compound & symmetry & system & functional & remark & result \\
\hline
Ga3Nb5 & I4/mcm, #140 & - & DFT-r2SCAN & - & high-frequency edge of the phonon DOS 305 cm-1; average phonon frequency 178 cm-1; Debye temperature from the mean phonon frequency 342 K; largest phonon DOS gap 0 cm-1; zero-point energy 33.1 meV atom⁻¹; specific heat at constant volume at 298 K 0.277 J/g·K \\
Sr2GeSe4 & Ama2 & holes & r2SCAN + SOC & - & absolute Seebeck coefficient S(T = 900 K) at doping level N = 1e+18 cm⁻³ 748 μV K⁻¹; absolute Seebeck coefficient S(T = 900 K) at doping level N = 1e+19 cm⁻³ 550 μV K⁻¹; absolute Seebeck coefficient S(T = 900 K) at doping level N = 1e+20 cm⁻³ 352 μV K⁻¹; absolute Seebeck coefficient S(T = 900 K) at doping level N = 1e+21 cm⁻³ 160 μV K⁻¹ \\
ordered CdTe0.75Se0.25 & Pmm2, #25 & - & r2SCAN + SOC & The undoped crystal's own electrons and holes change the coefficient by 10 μV/K or more up to 10¹⁸ per cm³ at 900 K, and the second set's often at heavier doping and lower temperature too. Those values hang on the gap, and on giving electrons and holes the same relaxation time. r2SCAN usually makes a gap too narrow. HSE06 gives these bands a gap of 1.16 eV & Seebeck coefficient at zero doping and 600 K with 1/τ(E) ∝ DOS(E) -689 μV K⁻¹; Seebeck coefficient at zero doping and 900 K with 1/τ(E) ∝ DOS(E) -456 μV K⁻¹ \\
NiLa2Ba2Te2O12 & R-3, #148 & 600 K & r2SCAN+U & - & a-axis phonon thermal conductivity κ_ph 1.7 W m⁻¹ K⁻¹; κ_ph ∥ b 1.7 W m⁻¹ K⁻¹; κ_L along c 1.4 W m⁻¹ K⁻¹ \\
Al5Sc3O12 & Ia-3d, #230 & - & DFT-r2SCAN & without LO-TO splitting & maximum zone-center phonon frequency (no LO-TO splitting) 927 cm-1 \\
ZrO2 (zirconia) & Pnma, #62 & 600 K & DFT-r2SCAN & - & median MFP of heat-carrying phonons 23 nm; median group velocity of heat-carrying phonons 3.8 km/s; median lifetime of the phonons responsible for heat conduction 5.8 ps \\
MgSb2Te4 & R-3m, #166 & - & r2SCAN + SOC & The undoped crystal's own electrons and holes change the coefficient by 10 μV/K or more up to 10¹⁸ per cm³ at 600 K and up to 10¹⁹ at 900 K, and the second set's often at heavier doping and lower temperature too. Those values, of which some even have their sign reversed, hang on the gap, and on giving electrons and holes the same relaxation time. r2SCAN usually makes a gap too narrow. HSE06 gives these bands a gap of 0.48 eV & intrinsic carrier concentration at 300 K 3.9e+15 per cm³; intrinsic carrier concentration at 600 K 5.3e+17 per cm³; intrinsic carrier concentration at 900 K 4.8e+18 per cm³ \\
NaGeSbO5 & C2/c & - & DFT-r2SCAN & - & 1D u_rms(Na) at 0 K 0.073 Å; 1D u_rms(Ge) at 0 K 0.034 Å; 1D u_rms(Sb) at 0 K 0.029 Å; 1D u_rms(O) at 0 K 0.057 Å \\
orthorhombic perovskite gadolinium orthogallate & - & 300 K & DFT-r2SCAN & - & a-axis phonon thermal conductivity κ_ph 6.0 W m⁻¹ K⁻¹; κ_ph ∥ b 7.3 W m⁻¹ K⁻¹; κ_L along c 7.3 W m⁻¹ K⁻¹ \\
TaAg3Se4 & P-43m, #215 & - & r2SCAN+rVV10 and r2SCAN & signs depend on the cell's orientation & piezoelectric stress constant (e14) -0.06 C m⁻² \\
Bi4O9B2 & P2_1/c, #14 & - & DFT-r2SCAN & without LO-TO splitting & maximum zone-center phonon frequency (no LO-TO splitting) 1326 cm-1 \\
BiLaO3 & R-3, #148 & - & DFT-r2SCAN & - & maximum polar LO phonon wavenumber 604 cm-1 \\
Ga2SiTe & I-42d & - & r2SCAN+rVV10 and r2SCAN & - & maximum longitudinal piezoelectric stress coefficient 0.35 C m⁻²; largest longitudinal piezoelectric charge coefficient 3.9 pC/N; highest shear-mode piezoelectric charge coefficient 7.5 pC/N; magnitude of d_h 0.0 pC/N; maximum longitudinal g coefficient 30.2 mV m/N; maximum thickness-mode electromechanical coupling coefficient k_t² 0.8 % \\
Rh3CaB2 & P6/mmm, #191 & - & DFT-r2SCAN & - & rms displacement of Ca along c at 298 K 0.071 Å; √⟨u_⊥c²⟩ of Ca at 298 K 0.102 Å; rms displacement of Rh along c at 298 K 0.062 Å; √⟨u_⊥c²⟩ of Rh at 298 K 0.060 Å; rms displacement of B along c at 298 K 0.066 Å; √⟨u_⊥c²⟩ of B at 298 K 0.077 Å \\
VSnCrO6 & P4_2nm, #102 & - & r2SCAN+U and HSE06 & - & electronic contribution to the dielectric constant 6.41; lattice contribution to the static dielectric constant 29.9; refr. index 2.53; n_max − n_min 0.142; reflectance R (hν < E_g) 0.188; electronic polarizability 14.6 Å³ per formula unit \\
AlInZnTeSe3 & P1, #1 & hole transport & HSE06 + SOC & - & absolute Seebeck coefficient S(T = 600 K) at doping level N = 1e+18 cm⁻³ 574 μV K⁻¹; absolute Seebeck coefficient S(T = 600 K) at doping level N = 1e+19 cm⁻³ 379 μV K⁻¹; absolute Seebeck coefficient S(T = 600 K) at doping level N = 1e+20 cm⁻³ 206 μV K⁻¹; absolute Seebeck coefficient S(T = 600 K) at doping level N = 1e+21 cm⁻³ 92 μV K⁻¹ \\
ordered Mg0.75Hg0.25Se & P-43m, #215 & - & r2SCAN+rVV10 & - & E_above_hull 31 meV atom⁻¹; cohesive energy of the solid 3.26 eV/atom; mass density 4.58 g/cm³; ΔE_f with SOC -1.139 eV/atom \\
HfP2S6 & Fdd2, #43 & - & r2SCAN and r2SCAN+rVV10 & signs depend on the cell's orientation & EO coefficient r23 4.35 pm/V; EO coefficient r42 3.71 pm/V; EO coefficient r33 -3.60 pm/V; EO coefficient r13 1.62 pm/V; EO coefficient r51 0.42 pm/V \\
MnAg4Ge2S7 & Cc, #9 & - & DFT-r2SCAN & - & mean on-site force constant Φ_ii of Ag 45 N/m; mean on-site force constant Φ_ii of Mn 99 N/m; mean on-site force constant Φ_ii of Ge 238 N/m; mean on-site force constant Φ_ii of S 136 N/m \\
PtCu2Y2SrBa2O10 & C2/m, #12 & - & DFT-r2SCAN & - & barium phonon band centre 100 cm-1; strontium phonon band centre 134 cm-1; yttrium phonon band centre 197 cm-1; copper phonon band centre 215 cm-1; platinum phonon band centre 197 cm-1; oxygen phonon band centre 393 cm-1 \\
TeOF2 & P2_1, #4 & hole transport & r2SCAN + SOC & - & absolute Seebeck coefficient S(T = 300 K) at doping level N = 1e+18 cm⁻³ 642 μV K⁻¹; absolute Seebeck coefficient S(T = 300 K) at doping level N = 1e+19 cm⁻³ 444 μV K⁻¹; absolute Seebeck coefficient S(T = 300 K) at doping level N = 1e+20 cm⁻³ 249 μV K⁻¹; absolute Seebeck coefficient S(T = 300 K) at doping level N = 1e+21 cm⁻³ 87 μV K⁻¹ \\
Bi3SeS3 & P21/m & electrons & r2SCAN + SOC & The undoped crystal's own electrons and holes change the coefficient by 10 μV/K or more up to 10²¹ per cm³ at 300 K, up to 10²¹ at 600 K and up to 10²¹ at 900 K, and the second set's often at heavier doping and lower temperature too. Those values, of which some even have their sign reversed, hang on the overlap, and on giving electrons and holes the same relaxation time. r2SCAN can close a real gap. HSE06 gives these bands no gap & absolute Seebeck coefficient S(T = 900 K) at doping level N = 1e+18 cm⁻³ -12 μV K⁻¹; absolute Seebeck coefficient S(T = 900 K) at doping level N = 1e+19 cm⁻³ -12 μV K⁻¹; absolute Seebeck coefficient S(T = 900 K) at doping level N = 1e+20 cm⁻³ -11 μV K⁻¹; absolute Seebeck coefficient S(T = 900 K) at doping level N = 1e+21 cm⁻³ -6 μV K⁻¹ \\
Ta2O5 & Pbam & - & DFT-r2SCAN & - & maximum polar LO phonon wavenumber 1025 cm-1 \\
Ca4Se3S & P2/c & - & r2SCAN+rVV10 & - & high-frequency edge of the phonon DOS 297 cm-1; frequency of the highest longitudinal optical (LO) mode at the Γ point 297 cm-1; average phonon frequency 167 cm-1; Debye temperature from the mean phonon frequency 320 K; largest phonon DOS gap 0 cm-1; zero-point energy 31.0 meV atom⁻¹ \\